Calculated properties

| Crystal | Symmetry | Case | Theory | Remark | Result |
|---|---|---|---|---|---|
| Ca3Mg3In2Ga | - | (10-10) film, about 14 Å thick (on the ordered crystal's own axes), with Ba for the outermost Ca | GAM | - | work function 2.53 eV |
| trigonal Al₂NbHf₃(101̄0) surface | P3̄m1 | t_film = 8.3 Å | SCAN+rVV10 | doubtful: it includes the strain energy of another functional's geometry | surface energy 2.36 J/m² |
| CsK4H5 | C2/m | - | WC | - | mean electron mass 0.50 electron masses |
| Ni₂ZrMg | - | film, in (010) orientation,, ~10 Å thick, indexed on the ordered crystal's axes, outermost Mg replaced by In | DFT (LDA) | - | density of states within about 0.2 eV of the Fermi level 0.785 states/eV per atom |
| monoclinic Zn₅Cu₄Ba₂(001) surface | C2/m | t_film = 12.4 Å | BLYP | - | density of states within about 0.2 eV of the Fermi level 0.470 states/eV per atom |
| orthorhombic CoB | Cmcm | - | hybrid DFT (HSE06) | - | density of states within about 0.4 eV of the Fermi level 0.185 states/eV per atom |
| monoclinic GaAl₇Co₆ | Pm | - | DFT (r2SCAN) | - | energy of formation -0.39 eV per atom |
| tetragonal Ir₄BaSi₄(001) surface | I4/m | t_film = 8.2 Å | DFT (LDA) | doubtful: it includes the strain energy of another functional's geometry | surface energy 1.98 J/m² |
| orthorhombic Al₄GeSiO₁₀ | Amm2 | neutral V_Al (site 1 of 2), 48-atom cell, chemical potentials of the pure elements | MACE-MPA-0+D3(BJ) (machine-learned potential) | - | defect formation energy 10.83 eV |
| Sr2Pb2SiGe | Pmn21 | - | EV93 | - | density of states within about 0.4 eV of the Fermi level 0.528 states/eV per atom |
| hexagonal Ca₂NCl(112̄0) surface | P6₃/mmc | t_film = 9.0 Å | HISS | - | ionization potential 4.00 eV |
| hexagonal InPd₂Ti(101̄0) surface | P6₃/mmc | t_film = 11.4 Å | DFT (r2SCAN) | - | work function 4.47 eV |
| Hf2SiAsTe2 | P-4m2 | - | HSE06+D3(BJ) | doubtful: it includes the strain energy of another functional's geometry | energy of formation -0.92 eV per atom |
| Mg2Cd5Se2Te5 | Cm | neutral Se-on-Cd antisite (site 4 of 5), 42-atom cell, from the pure elements | AM05 | doubtful: it includes the strain energy of another functional's geometry | defect formation energy 1.94 eV |
| monoclinic RhSbO₄ | P2₁/c | Ti_Sb, 25% Ti doping | DFT-PBEsol | - | computed widest gap near the Fermi level 0.282 eV; computed gap between filled and empty levels 0.000 eV |
| trigonal ZnCd₅S₂Se₄(101̄0) surface | P31m | t_film = 18.9 Å | DFT-PBEsol | - | ionization potential 5.75 eV |